crystal & space group & case & functional & remark & result \\
\hline
gaseous OsBr2⁺ & - & sextet, cation of: osmium dibromide & ωB97X-D3(BJ) & - & Os(center)–Br(ligand) distance 2.316 Å; angle between two Os–Br bonds 148 ° \\
gas-phase dissociative ionization e⁻ + YMe3 → YMe2⁺ + CH3 + 2 e⁻ & - & - & PBE0-D3(BJ)//ωB97X-D3(BJ) & not checked against measurements & thermochemical reaction threshold ΔE(0 K) 8.42 eV \\
scandium trialuminide (Al3Sc) & No. 221 & unsupported Ø 2.16 nm nanowire with [100] axial orientation, made, Al66Sc22 per period, 88 atoms in total & DFT (r2SCAN) & - & average change in bond distances from the unrelaxed bulk cut to the optimized geometry -0.3 %; greatest width of the nanowire between atomic centres 20.8 Å \\
Pca2₁ HfO2 with 6.25% Sc on cation sites, compensated by vacancies on 1.56% of O sites & - & biaxially strained (-2%) (001) film, one Hf30Sc2O63 special quasi-random supercell, monodomain state, direction 1 the long axis and direction 3 the polar axis, with P measured from fluorite & DFT (PBEsol) & not checked against measurements & clamped-film piezoelectric coefficient d33,f along the film normal -1.49 pm/V \\
Ni2Ge & Pnma & r2SCAN structure, axes b < a < c & DFT (PBEsol) & - & ballistic conductance per unit area across the (111) plane 0.633 ×10¹⁵ S/m² \\
H-terminated Si(110) (apart from the reaction site) & - & band of the bend of SiH bonded to Si (mixed with the bend of SiH bonded to three Si; one mode per cell) at the reacting site after the step SiH2Cl* → SiH* + HCl(g) (at two bonded surface atoms (Si-SiH2Cl and Si-H)), A_cell = 1.3 nm² & DFT (PBEsol) & the product may have lower forms & harmonic frequency 590 cm^-1 \\
AlN(10-10), with one OH on each top Al and one H on each top N, after replacing 2.2 OH per nm² by Cl & - & A = 0.93 nm² per surface cell & r2SCAN+rVV10 & the starting surface has a lower form & vacuum-level shift ΔE_vac from the unmodified surface, with the slab-interior potential as reference 0.62 eV \\
the gas-phase reaction MoCpEt(CO)3 → MoCpH(CO)3 + C2H4 & - & - & transition-state theory on r2SCAN-D4//PBE0-D3(BJ) & not checked against measurements & log10 k∞ (s⁻¹) at 200 °C -7.4; log10 k∞ (s⁻¹) at 300 °C -3.7; log10 k∞ (s⁻¹) at 400 °C -1.1 \\
isolated neutral Hf–Au atom pair & - & lowest electronic state identified & scalar-relativistic r2SCAN & - & splitting between the two lowest-energy electron configurations found (R = 2 Å) 0.20 eV; splitting between the two lowest-energy electron configurations found (R = 2.2 Å) 0.15 eV \\
amorphous Ta2O5 with 4.7 OH per nm² & - & MoO2Cl2 adsorbed, 1.27 nm² cell & transition-state theory on HSE06-D3(BJ)//r2SCAN+rVV10 & not checked against measurements; includes a surface proton's move; one patch of a glass that a learned potential made; the slab has a lower form & Arrhenius activation energy Ea,des for desorption of the intact molecule, T = 250 °C 1.86 eV; decadic logarithm of the molecular desorption rate constant in s⁻¹ at 150 °C -3.4; decadic logarithm of the molecular desorption rate constant in s⁻¹ at 250 °C 0.8; decadic logarithm of the molecular desorption rate constant in s⁻¹ at 350 °C 3.7; decadic logarithm of the molecular desorption rate constant in s⁻¹ at 450 °C 5.7 \\
molecular O2 at an interstitial site in a-In-Ga-O (In:Ga atomic ratio 2:1) & - & at a site beside a void where it rests at charge 0 as a triplet O2 molecule, with O bonded to In at 2.60 Å, and O bonded to In at 2.54 Å & hybrid DFT (HSE06) & a learned potential made the glass; not checked against measurements, and a related check on crystals missed; one site in one model; includes a lasting rearrangement of the glass & trap depth Ec − Et (0/2-) 0.85 eV; trap depth Ec − Et (0/-) 0.76 eV; trap depth Ec − Et (-/2-) 0.93 eV \\
gas-phase reaction TaCl5 + HF → TaFCl4 + HCl & - & - & CCSD(T)//PBE0-D3(BJ) & - & ΔrH(298 K) -32.4 kJ/mol \\
H transfer from adsorbed cyclo[CH2CH2CH2CHCHCH] to the Mo(110) surface to form adsorbed chd & - & chd: 1,3-cyclohexadiene & r2SCAN+rVV10//rev-vdW-DF2 & not checked against measurements & reaction energy at infinite separation of the adsorbed species -0.57 eV \\
clean monoclinic ZrO2(-111) surface & - & Hf atom (in Cl2Hf; bonded to 2 Cl, and to 3 O of the surface) of the adsorbed product of the step HfCl3* → HfCl2* + Cl* (earlier: HfCl4 dissociates at its bond to Cl), θ = 0.75 nm⁻² & PBEsol ΔSCF on r2SCAN+rVV10 geometries & its lab check passed, but had no case like this; its calibration, in a metal, may not carry over; the product may have lower forms; less sure for a transition metal in a compound & EB(Hf 4f7/2) (adsorbate-free surface E_vac = 0, calibrated to one experimental line) 21.58 eV \\
Ru (0001) surface, no adsorbates & - & etch step O2(g) → 2 O (each on 3 Ru) (O2 breaking its O-O bond), A = 1.01 nm² per surface cell & RPBE//r2SCAN+rVV10 & not checked against measurements & ΔE_ads before reaction (negative if bound) -1.51 eV; energy change from the separated reactants to the product -4.69 eV \\
N occupying the oxygen site in amorphous 2:1:3 In-Ga-Zn oxide & - & O site with d(O–Ga) = 1.89 Å and d(O–In) = 2.09, 2.19 Å in the defect-free cell & DFT (r2SCAN) & a learned potential made the glass; not checked against measurements, and a related check on crystals missed; a single hole may be bound too weakly; one site in one model; may include the glass's own relaxation & trap depth Ec − Et (+/0) 0.26 eV; trap depth Ec − Et (0/-) 0.08 eV; trap level Et − Ev (+/0) 0.75 eV; trap level Et − Ev (0/-) 0.92 eV \\
amorphous In-Ga-Zn-O (In:Ga:Zn = 1:1:2) & - & In atom (bonded to 6 O at 2.13 to 2.37 Å), pristine, quenched model 3 & r2SCAN with semicore states & such values missed their lab check, which had only other elements; a learned potential made the glass & QCC C_Q for In-115 -131 MHz \\
missing O atom near the interface of amorphous Al2O3 with amorphous InGaZn4O7 & - & 0.2 Å into the amorphous InGaZn4O7 from interface 2, total charge +1, reaction: H in the O vacancy → the vacancy + H on a nearby anion & HISS + transition-state theory with a kT/h prefactor & one path at one site in one model; may include a change elsewhere in the stack; not checked against measurements & log10 kf (kf in s⁻¹, ZPE-corrected) at 125 °C -9.2; log10 kf (kf in s⁻¹, ZPE-corrected) at 400 °C 0.0 \\
CsCl-type TiRh & - & - & hybrid DFT (HSE06) & not checked against measurements; the lattice has imaginary phonons at 295 K in one or more functionals; this method has a lower state, which isn't used & combined area of the spin-up and spin-down Fermi surfaces 54.5 Å⁻²; Fermi velocity averaged over the Fermi surface 4.98 ×10⁵ m/s; Fermi-level DOS per atom 1.10 states/(eV atom) \\
amorphous InGaZnO4 of low density (5.24 g/cm³) & - & O atom (neighbours Ga at 1.84 Å (which has 4 O), Ga at 1.96 Å (5 O), In at 2.11 Å (5 O); 2.43 Å from the defect) at an O vacancy (charge +2; the missing O was bonded to 1 In, 1 Ga and 1 Zn; nearest metals In at 2.5 Å, Zn at 2.7 Å, Ga at 2.8 Å, Zn at 3.0 Å and In at 3.1 Å) & r2SCAN with half a core hole & such values missed their lab check; a learned potential made the glass & O K-edge XANES onset shift (same atom, with defect minus without) -0.25 eV; O K-edge NEXAFS centroid shift referenced to the same atom without the defect -0.21 eV \\
amorphous In-Ga-Zn oxide (In:Ga:Zn = 2:2:1) & - & O atom (bonded to 2 In, 1 Ga and 1 Zn; 3.67 Å from the defect) at interstitial H (charge +1; as a hydroxyl; nearest metals In at 2.3 Å, Ga at 2.6 Å, In at 2.6 Å, In at 2.7 Å and Ga at 2.9 Å) & LAK on r2SCAN geometries & such values missed their lab check; a learned potential made the glass & ¹⁷O NMR quadrupolar coupling parameter C_Q -1.35 MHz \\
gas-phase reaction Ti(C5Me5)(OMe)3 → Ti(C5Me5)(OMe)2 + OMe & - & - & a collision-limit estimate on ωB97M-V//PBE0-D3(BJ) & not checked against measurements & log10 of an upper bound on the high-pressure rate constant in s⁻¹ at 200 °C -18.1; log10 of an upper bound on the high-pressure rate constant in s⁻¹ at 300 °C -11.5; log10 of an upper bound on the high-pressure rate constant in s⁻¹ at 400 °C -6.9 \\
the aqueous cleavage of the Al-O bond of Al(OH)F(H2O)-OAl(OH)2(H2O) (a cluster model of Al2O3) by HF2⁻ & - & 3 further explicit waters, etchant at 1 mol/L, a path on which the metal first binds the new group & PBE0-D3(BJ)/SMD//B3LYP-D4 & this method missed its lab check; includes the metal's uptake of water; the metal may hold too few waters; forms with a further bridge, which can be much lower, were left out & ΔG(separated reactants → product complex) at 25 °C -50.6 kJ/mol \\
Ge(OH)3-OGe(OH)3 + NH2OH(aq) (Ge–O cleavage, attack via the etchant's O, GeO2 cluster model) & - & 1 M etchant, 3 more waters treated explicitly, associative channel & B3LYP-D4/C-PCM & this method missed its lab check & free energy rise between the two structures that determine the ωB97M-V barrier (25 °C) 42.4 kJ/mol \\
clean beta-phase Mo2N(001) substrate after Mo(C6H6)2 adsorption & - & molecular adsorption, coverage 0.69 nm⁻² & r2SCAN+rVV10 & partly dissociated, with a bond stretched by over 18%; the surface is metastable, as it has a lower form & net charge of the adsorbed species by Bader partitioning -1.50 e; work function change upon adsorption -0.58 eV \\
all-amorphous HfO2-on-Al2O3 stack & - & O vacancy (charge +2; 0.3 Å into the amorphous Al2O3 from the interface; nearest its centre are O at 0.2 Å, Al at 1.7 Å and Hf at 2.1 Å) in a stack & PBEsol on HSE06 geometries & atoms' shifts narrowly missed their lab check; one small model of the interface; includes a wider rearrangement of the stack; atoms move off their sites; the defect has rebonded away from its first site & initial-state O 1s BE shift due to the defect for the atom with the 2nd highest of 3 distinct values 3.3 Å from its center 0.16 eV; defect-induced ΔEB(O 1s) (initial state, one atom 3.3 Å from the defect center, highest of 3 distinct values there) 1.14 eV; defect-induced O 1s core-level binding energy shift (initial-state approximation, single atom at 3.4 Å from the defect centre, lower-valued of 2 groups there) 0.10 eV; defect-induced chemical shift of the oxygen 1s binding energy (initial state, one atom, higher-valued of 2 environments at 3.4 Å from the defect centre) 0.26 eV; initial-state Al 2p binding energy shift due to the defect, for a single atom 3.4 Å from the defect centre 0.38 eV \\
hydroxylated α-cristobalite SiO2(101) (single silanols, 4.9 OH/nm²) & - & Ga atom (bonded to 3 N, and to O of the surface) of intact adsorbed Ga(NMe2)3, θ = 0.61 nm⁻² & r2SCAN ΔSCF on r2SCAN+rVV10 geometries & not checked against measurements; at best metastable, as a reacted form is lower & core-level Ga 2p3/2 binding-energy shift (relative to Ga bonded to 3 N in gaseous Ga(NMe2)3) 0.57 eV; initial-state part of the Ga 2p3/2 shift (relative to Ga bonded to 3 N in gaseous Ga(NMe2)3) 1.03 eV; final-state (screening) part of the Ga 2p3/2 shift (relative to Ga bonded to 3 N in gaseous Ga(NMe2)3) -0.46 eV \\
parallel bilayer of boron phosphide on WS2 in AbA Ca stacking & - & site letters run upward, cations lowercase and anions uppercase, layers constrained to equal in-plane lattice constants & HSE06-D3(BJ) on r2SCAN+rVV10 geometries & not checked against measurements & electrostatic potential of the top vacuum region relative to the bottom one 100.7 mV \\
amorphous In-Ga oxide (In:Ga = 1:1) & - & H atom (neighbours In at 1.78 Å (which has 5 O), Ga at 2.05 Å (4 O), In at 2.30 Å (4 O); nearest O at 2.34 and 2.40 Å) at interstitial H (charge -1; as H on metal; nearest metals In at 1.8 Å, Ga at 2.1 Å, In at 2.3 Å, Ga at 3.3 Å and In at 3.4 Å) & HSE06 on r2SCAN geometries & such values missed their lab check, which had only other elements; a learned potential made the glass; usually not the lowest form at this charge & ²H quadrupole coupling constant C_Q 0.059 MHz; η (EFG) 0.38 \\
the reaction Ir(MeCp)(chd)* → Ir(cyclo[C(CH2)CHCHCHCH])(chd)* + H* on Ir(211) & - & chd: 1,3-cyclohexadiene & harmonic transition-state theory on r2SCAN+rVV10//rev-vdW-DF2 & the same calculation in rev-vdW-DF2 missed its lab check on barriers; a pose with a barely broken bond is lower & log10 of the reverse rate coefficient in s⁻¹ per surface site at 300 °C, for unit coverages of the reacting species -10.5 \\
Cu (fcc) sigma-9 (114)[1-10] symmetric tilt boundary containing Mn & - & solute concentration at the boundary of 1 atom/1.08 nm² & DFT (PBEsol) & only its sign in r2SCAN was checked against measurements & ΔW_sep per solute atom (Rice-Wang), solute at the most stable site of either fracture surface, negative for embrittlement 0.20 eV \\
rhombohedral molybdenum disulfide & - & H at the S position (H_S), Wyckoff 3a site, 3-fold coordinated by Mo, mean neighbour distance 2.40 Å & DD-RSH-CAM & - & nearest-neighbor H-Mo distance (charge state +1) 2.05 Å; off-center displacement of H (charge state +1) 0.55 Å; nearest-neighbor H-Mo distance (charge state 0) 2.03 Å; off-center displacement of H (charge state 0) 0.61 Å \\